Crystal & Symmetry & Case & Method & Remark & ¹¹⁵In isotropic hyperfine constant [MHz] & b(¹¹⁵In) (A∥ = a + 2b) [MHz] \\
\hline
bixbyite In2O3 & Ia-3 & Mg on In's site next to a vacancy of In, charge -1, spin 1/2, on the In site with 6 O at a mean 2.18 Å and the In site with 6 O at a mean 2.19 Å, about C1 symmetry, nucleus: In with 6 O at 2.09 to 2.49 Å, 3.33 Å from the atom with the most spin & DD-PBE0 on HSE06 geometries & the isotropic part lacks core polarization & -31.3 & 1.09 \\
InGaZnO4 & P2/m & Co on Ga's site, Ga and Zn ordered in rows, charge 0, spin 2, about Cs symmetry, nucleus: In with 6 O at 2.16 to 2.24 Å, 3.66 Å from the atom with the most spin & HSE06 & the isotropic part lacks core polarization & -3.67 & 0.39 \\